C3H10ClNO3 (P2_12_12_1, orthorhombic)
functional: r2SCAN+rVV10
distance to the next valence band: 0.00 eV

Ca3Ag2Al (P4/mmm, tetragonal)
functional: r2SCAN meta-GGA
wavelength (dip in reflectance): 440 nm
reflectance (dip in reflectance): 46 %

Rb2Pu3AsO12 (P-1)
functional: r2SCAN+U
electrons per atom (filled shells, Rb 4p): 6.0
band centre from the valence band top (filled shells, Rb 4p): -10.28 eV
electrons per atom (filled shells, Pu 6d): 1.6
band centre from the valence band top (filled shells, Pu 6d): -3.99 eV
electrons per atom (filled shells, Pu 5f): 4.7
band centre from the valence band top (filled shells, Pu 5f): -2.17 eV

V2O3F3 (P1)
functional: HSE06 hybrid DFT
theoretical band gap: 2.93 eV